{"formula": "Co₅Pt", "sg": "Cmmm, No. 65", "xc": "DFT-PBEsol", "electronic density of states near the Fermi level (within about 0.2 eV) [states/eV per atom]": 1.104, "spin polarisation of the electronic states near the Fermi level [%]": -68.44, "GH [GPa]": 116.3, "polycrystalline Young's modulus (Hill) [GPa]": 301.1, "maximum atom-resolved spin moment [μB]": 1.724, "νH": 0.294}
{"formula": "WP₂ (tungsten diphosphide)", "sg": "Immm, No. 71", "xc": "HSEsol", "electronic density of states near the Fermi level (within about 0.2 eV) [states/eV per atom]": 0.350}